Compound; Case; Functional; Remark; Vertical level above valence band of 4H-SiC (charge -1 to -2) [eV]; Relaxation energy after the vertical transition (charge -1 to -2) [eV]; Vertical level above valence band of 4H-SiC (charge -2 to -1) [eV]; Relaxation energy after the vertical transition (charge -2 to -1) [eV]; Mass-weighted displacement ΔQ between the charge states (-1/-2) [amu^½ Å]
V_Si near the SiO2/4H-SiC(1-100) interface; 2.1 Å inside the 4H-SiC as measured from interface 2, site with 4 bonds to C; HSE06; "one site in one model; a metastable level; this method missed its lab check"; 3.03; 0.38; 2.27; 0.39; 1.0